Computed values

Formula; Symmetry; Case; Method; Remark; Result; observed
La₃AuGa₂; P4/mmm, #123; -; PET-MAD-S 1.6 (machine-learned potential); -; mean atomic volume 26.7 Å³ per atom; -
ordered Sn₀.₃₁₂₅Ge₀.₆₈₇₅; Pm, #6; -; HSE06; -; computed ε(lowest unoccupied) − ε(highest occupied) 0.072 eV; -
Li2WO4-IV; C2/c; (100) surface, 9.8 Å film; sX-LDA; -; computed band gap 4.91 eV; bulk Li2WO4 (R-3): optical gap 4.1 eV (direct-transition Tauc fit, Kubelka-Munk Tauc plot)
ordered Nb₄B₂SnSe₀.₅S₀.₅; Imm2, #44; -; SevenNet-l3i5 (machine-learned potential); -; mean atomic volume 15.8 Å³ per atom; -
Cd₂HgO₃; Imm2, #44; -; SevenNet-0 (machine-learned potential); -; lowest ω_opt(Γ) (< 0 if imaginary) 32.27 cm^-1; -
HfNb₂Ga₂; P4/mbm, #127; (100) surface plane, d_slab = 14.0 Å; r2SCAN; -; "mean distance to the closest neighbouring atom 2.626 angstrom; slab thickness d between the centres of the outermost atoms 12.62 angstrom; closest atom–atom distance 2.506 angstrom"; -
NbW3S5Te3; P3m1; neutral Te vacancy (site 3 of 3), 36-atom cell, from the pure elements; MACE-MPA-0 (machine-learned potential); doubtful: it includes the strain energy of another functional's geometry; energy of formation 0.94 eV; -
Fe₃Pt₄Ni₂; C2/m, #12; (001) surface plane, d_slab = 7.6 Å; HSE06; -; computed band gap 0.00 eV; -